## B1 MgO, Zn(Mg) center, charge +1, spin 1/2, about D2h symmetry, nucleus: Mg with 6 O at 2.06 to 2.23 Å, 2.23 Å from the atom with the most spin, mean of 2 alike
r²SCAN on HSE06 geometries results
remark: the isotropic part lacks core polarization
isotropic ²⁵Mg hyperfine coupling a: 1.00 MHz
axial ²⁵Mg hyperfine coupling b (A∥ = a + 2b): -0.24 MHz